Computed values

We ran HSE06 ΔSCF on a Si atom (bonded to 4 O at 1.60 to 1.64 Å; 4.8 Å from the defect's centre; 4.0 Å into the amorphous SiO2 from the other interface) at interstitial C (charge 0; 5.7 Å into the amorphous SiO2 from the interface) in a stack of SiO2/4H-SiC(1-100) (remark: atoms' shifts narrowly missed their lab check; one small model of the interface; the frozen core made Si's shifts 12% too large in test molecules) and found that its ΔE_B(Si 2p) relative to the same atom in the defect-free system is -0.07 eV.

We ran r2SCAN ΔSCF on an oxygen divacancy in Hf1 O4 Si1 in I4_1/amd (charge -2, atom: Si with 3 O at 1.71 to 1.73 Å, 1.3 Å from the defect) (remark: such values missed their lab check; the frozen core may make Si's shifts 10 to 20% too large) and found that its Si 2p core-level shift relative to the perfect crystal is -2.18 eV, its initial-state term of ΔE_B(Si 2p) (defective minus perfect crystal) is -1.36 eV and its core-hole screening component of the silicon 2p XPS chemical shift vs. the defect-free crystal is -0.82 eV.

We ran HSE06 ΔSCF on an added Si atom (bonded to 3 N at 1.85 to 1.93 Å; 0.6 Å into the GaN from the interface at the Ga face (0001) of GaN) at a Ga dangling bond (backed by three N) with Si in place of the Ga (charge 0; 0.6 Å into the GaN from the interface at the Ga face (0001) of GaN) in a stack of SiO2 on the polar faces of GaN (remark: atoms' shifts narrowly missed their lab check; one small model of the interface; the frozen core made Si's shifts 12% too large in test molecules; includes this model's interface dipole) and found that its Si 2p CLS vs. mean BE inside defect-free a-SiO2 is -2.69 eV.

We ran PBEsol ΔSCF on HSE06 geometries on a Si atom (bonded to 3 N at 1.80 to 2.12 Å; 3.4 Å from the defect's centre; 6.3 Å into the amorphous Si3N4 from the other interface) at an N vacancy (charge -2; spin moment 1 μB; 4.6 Å into the amorphous Si3N4 from the interface) in a stack of SiO2/Si3N4 stack (remark: atoms' shifts narrowly missed their lab check; one small model of the interface; the mean of any spin-split line; atoms move off their sites; the frozen core made Si's shifts 12% too large in test molecules) and found that its Si 2p CLS vs. mean BE inside defect-free a-Si3N4 is -2.34 eV.

We ran PBEsol ΔSCF on HSE06 geometries on a Si atom (bonded to 3 O at 1.60 to 1.64 Å and 1 Si at 2.42 Å; 1.2 Å from the defect's centre; 1.8 Å into the amorphous SiO2 from the interface) at an O vacancy (charge 0; 0.6 Å into the amorphous SiO2 from the interface) in a stack of SiO2/Si0.75Ge0.25(110) system with the in-plane lattice parameter fixed to that of Si (remark: atoms' shifts narrowly missed their lab check; one small model of the interface; the frozen core made Si's shifts 12% too large in test molecules; includes this model's interface dipole) and found that its Si 2p core-level shift relative to the mean binding energy inside defect-free Si0.75Ge0.25 is 2.35 eV, its initial-state (IS) core-level shift ΔE_IS of Si 2p, with the mean binding energy inside the defect-free Si0.75Ge0.25 taken as zero is 1.09 eV and its ΔE_B(Si 2p), final-state component, referred to the average line inside the Si0.75Ge0.25 in the defect-free structure is 1.26 eV.

When a Si atom (bonded to 4 N at 1.66 to 1.76 Å; 3.4 Å from the defect's centre; 3.3 Å into the amorphous Si3N4 from the interface at the N face (000-1) of GaN) at an N vacancy (charge -1; 4.0 Å into the amorphous Si3N4 from the interface at the N face (000-1) of GaN) in a stack of Si3N4 on the polar faces of GaN is calculated with PBEsol ΔSCF on HSE06 geometries (remark: atoms' shifts narrowly missed their lab check; one small model of the interface; a bond of the stack has broken; the frozen core made Si's shifts 12% too large in test molecules), the ΔE_B(Si 2p) relative to the same atom in the defect-free system is -0.31 eV, the initial-state term of ΔE_B(Si 2p) relative to the same atom in the defect-free model is -0.28 eV and the final-state (screening) contribution to the Si 2p binding energy shift relative to the same atom in the defect-free structure is -0.03 eV.

When a Si atom (bonded to 3 O at 1.62 to 1.63 Å and 1 Si at 2.35 Å; 2.1 Å from the defect's centre; 0.8 Å into the amorphous SiO2 from the SiO2/Hf0.5Zr0.5O2 interface nearest the channel's lower face) at an O vacancy (charge 0; 0.8 Å into the amorphous SiO2 from the SiO2/Hf0.5Zr0.5O2 interface nearest the channel's lower face) in a stack of Hf0.5Zr0.5O2/SiO2/Si(001) is calculated with PBEsol ΔSCF on HSE06 geometries (remark: atoms' shifts narrowly missed their lab check; one small model of the interface; atoms move off their sites; the frozen core made Si's shifts 12% too large in test molecules; includes this model's interface dipole), the Si 2p core-level shift relative to the mean binding energy inside defect-free Si is 2.28 eV, the silicon 2p chemical shift excluding final-state screening, referred to the average photoemission line inside the Si without the defect is 0.67 eV and the core-hole relaxation contribution to the Si 2p photoelectron binding-energy shift, with zero at the mean line inside the defect-free silicon is 1.61 eV.

When a lutetium dopant on a hafnium site complexed with a silicon dopant on a hafnium site in baddeleyite-type HfO2 (charge -1, atom: Si with 4 O at 1.63 to 1.71 Å, part of the defect) is calculated with PBEsol ΔSCF on r2SCAN geometries (remark: such values missed their lab check; the frozen core may make Si's shifts 10 to 20% too large), the Si 2p core-level binding energy shift relative to substitutional Si on the Hf site in charge state 0 is -0.32 eV.

When an aluminum dopant on a gallium site complexed with a silicon dopant on a gallium site in wurtzite GaN in P6_3mc (charge +1, atom: Si with 4 N at 1.78 to 1.79 Å, part of the defect) is calculated with r2SCAN ΔSCF (remark: such values missed their lab check; the frozen core may make Si's shifts 10 to 20% too large), the Si 2p core-level binding energy shift relative to substitutional Si on the Ga site in charge state +1 is 0.02 eV, the initial-state component of the Si 2p XPS chemical shift, referenced to silicon substituting for gallium in the +1 charge state is 0.02 eV and the final-state screening term in ΔE_B(Si 2p) relative to Si_Ga(q = +1) is 0.00 eV.

When a Si atom (bonded to 2 O at 1.63 to 1.65 Å and 2 Si at 2.36 to 2.38 Å; bonded to the added O; 0.4 Å into the Si from the Si/SiO2 interface at the channel's lower face) at a Si dangling bond (backed by two Si and one O) with added OH (charge 0; 0.7 Å into the amorphous SiO2 from the Si/SiO2 interface at the channel's lower face) in a stack of lanthanum-doped HfO2/SiO2 on (001) silicon is calculated with PBEsol ΔSCF on HSE06 geometries (remark: atoms' shifts narrowly missed their lab check; one small model of the interface; the frozen core made Si's shifts 12% too large in test molecules), the Si 2p core-level shift relative to the mean binding energy inside defect-free Si is 1.44 eV, the silicon 2p chemical shift excluding final-state screening, referred to the average photoemission line inside the Si without the defect is 0.73 eV and the core-hole relaxation contribution to the Si 2p photoelectron binding-energy shift, with zero at the mean line inside the defect-free silicon is 0.71 eV.

We ran HSE06 ΔSCF on HSE06+D3(BJ) geometries on a Si atom (bonded to 3 O at 1.61 to 1.63 Å and 1 Si at 2.42 Å; 1.4 Å from the defect's centre; 3.5 Å into the amorphous SiO2 from the interface) at an O vacancy (charge 0; 2.7 Å into the amorphous SiO2 from the interface) in a stack of a-SiO2 on monolayer MoS2 (remark: atoms' shifts narrowly missed their lab check; one small model of the interface; the frozen core made Si's shifts 12% too large in test molecules) and found that its ΔE_B(Si 2p) relative to the same atom in the defect-free system is -0.54 eV.

When a Si atom (bonded to 1 O at 1.65 Å, 2 Si at 2.32 to 2.35 Å and 1 Sb at 2.63 Å; bonded to the added Sb; 0.6 Å into the Si0.75Ge0.25 from the Si0.75Ge0.25/SiO2 interface at the channel's lower face) at a Si dangling bond (backed by two Ge and one Si) with Sb in place of the Si (charge 0; 0.2 Å into the Si0.75Ge0.25 from the Si0.75Ge0.25/SiO2 interface at the channel's lower face) in a stack of HfO2/SiO2 on Si0.75Ge0.25(001) pseudomorphically strained to Si is calculated with r2SCAN ΔSCF on HSE06 geometries (remark: atoms' shifts narrowly missed their lab check; one small model of the interface; the alloy is an ordered stand-in; the frozen core made Si's shifts 12% too large in test molecules), the Si 2p core-level shift relative to the mean binding energy inside defect-free Si0.75Ge0.25 is 0.92 eV.

When a Si atom (bonded to 3 O at 1.63 to 1.66 Å and 1 Si at 2.47 Å; 1.4 Å from the defect's centre; 1.3 Å into the amorphous Si2N2O from the interface) at an O vacancy (charge 0; 0.1 Å into the Si from the interface) in a stack of Si2N2O on Si(001) is calculated with r2SCAN ΔSCF on HSE06 geometries (remark: atoms' shifts narrowly missed their lab check; one small model of the interface; the frozen core made Si's shifts 12% too large in test molecules; includes this model's interface dipole), the Si 2p core-level shift relative to the mean binding energy inside defect-free Si is 3.01 eV.

When a Si atom (bonded to 3 O at 1.61 to 1.63 Å and 1 Si at 2.32 Å; bonded to the added O; 1.3 Å into the amorphous SiO2 from the interface) at a Si dangling bond (backed by two O and one Si) with added OH (charge 0; 1.6 Å into the amorphous SiO2 from the interface) in a stack of SiO2-covered Si(110) is calculated with r2SCAN ΔSCF on HSE06 geometries (remark: atoms' shifts narrowly missed their lab check; one small model of the interface; the frozen core made Si's shifts 12% too large in test molecules; includes this model's interface dipole), the Si 2p core-level shift relative to the mean binding energy inside defect-free Si is 2.39 eV.

When a gallium dopant on an indium site complexed with a silicon dopant on an indium site in c-In2O3 (charge +1, on the In site with 6 O at 2.13 to 2.23 Å, atom: Si with 4 O at 1.67 to 1.70 Å, part of the defect) is calculated with r2SCAN ΔSCF (remark: such values missed their lab check; the frozen core may make Si's shifts 10 to 20% too large), the Si 2p core-level binding energy shift relative to substitutional Si on the In site in charge state +1 is -0.52 eV, the initial-state component of the Si 2p XPS chemical shift, referenced to silicon substituting for indium in the +1 charge state is -0.82 eV and the final-state screening term in ΔE_B(Si 2p) relative to Si_In(q = +1) is 0.30 eV.

When a Si atom (bonded to 3 O at 1.65 to 1.71 Å and 1 C at 1.84 Å; bonded to the added C; 3.0 Å into the amorphous SiO2 from the electrode's outer plane) at C on O's site (1.4 Å outside the electrode's outer plane) in a stack of amorphous SiO2 sandwiched between Mo(110) electrodes with 1.8 additional O atoms/nm² is calculated with r2SCAN ΔSCF (remark: atoms' shifts narrowly missed their lab check; one small model of the interface; the stack has a lower, rebuilt form; the frozen core made Si's shifts 12% too large in test molecules), the ΔE_B(Si 2p) relative to the same atom in the defect-free system is -0.92 eV.